DFT results

| crystal | symmetry | case | method | shear elastic modulus [GPa] | modulus of elasticity [GPa] |
|---|---|---|---|---|---|
| orthorhombic RuGdB4 | Cmmm | - | r2SCAN meta-GGA | 189.5 | 444 |
| CoO2 | Pa-3 | - | r2SCAN+U | 182.9 | 448 |
| orthorhombic CrLi2O2 | Immm | - | r2SCAN+rVV10 | 61 | 152 |
| tetragonal MoNb2Ge2 | P4/mbm | NM calculation | r2SCAN meta-GGA | 104 | 266 |